| formula | space group | system | theory | result |
|---|---|---|---|---|
| Zr$_2$Ni$_4$GaSb | P$\bar{3}$m1, trigonal | neutral vacant Ga site (VGa), supercell of 32 atoms | r²SCAN | electronic DOS in a window of about ±0.4 eV centered on the Fermi energy 0.577 states/eV per atom |
| Cu$_2$HgSnS$_2$Te$_2$ | C2, monoclinic | Mg substitutional on Cu (MgCu), 1 out of 8 | HSE12 | electronic DOS in a window of about ±0.4 eV centered on the Fermi energy 0.164 states/eV per atom |
| ZrAuGaSn | Pmmm, orthorhombic | - | optPBE-vdW | electronic DOS in a window of about ±0.4 eV centered on the Fermi energy 0.454 states/eV per atom |
| MgLa$_2$Cu$_4$Si$_3$ | C222, orthorhombic | Zn substitutional on Si (ZnSi) (5-fold site), 1 out of 9 | r²SCAN | electronic DOS in a window of about ±0.4 eV centered on the Fermi energy 0.456 states/eV per atom |
| MgZrPd | P31m, trigonal | Ta substitutional on Zr (TaZr), 1 out of 9 | r²SCAN | electronic DOS in a window of about ±0.4 eV centered on the Fermi energy 0.809 states/eV per atom |
| Hf$_4$Ti$_2$SiGe$_3$ | Cm, monoclinic | - | HSE06 | electronic DOS in a window of about ±0.4 eV centered on the Fermi energy 0.420 states/eV per atom; mixing energy relative to Hf$_2$TiSi$_2$ and Hf$_2$TiGe$_2$ in the C2/m structure -15.05 meV/atom |
| TiNbGa$_6$ | P4/mmm, tetragonal | - | r²SCAN | electronic DOS in a window of about ±0.4 eV centered on the Fermi energy 0.240 states/eV per atom |
| Hf$_2$MoC$_2$N | Imm2, orthorhombic | - | TM | electronic DOS in a window of about ±0.4 eV centered on the Fermi energy 0.347 states/eV per atom |